CsCl-type PdAl, element: Pd by r2SCAN, harmonic => root-mean-square displacement of Pd along one axis at 298 K by r2SCAN 0.093 Å